Simulation summary

- reaction Ti(cyclo[CCHCHCHCHCH])(C6H6)* → Ti(C6H6)* + cyclo[CCHCHCHCHCH]* on Si-terminated TiSi(210) (axes b < c < a): harmonic transition-state theory on rev-vdW-DF2 (remark: this method missed its lab check on barriers; an adsorbate's ring lies on the surface, and has nearly left its metal; the saddle has no imaginary mode on a rigid slab) log10 of the forward rate coefficient in s⁻¹ at 200 °C 8.5, log10 of the forward rate coefficient in s⁻¹ at 300 °C 9.2, log10 of the forward rate coefficient in s⁻¹ at 400 °C 9.6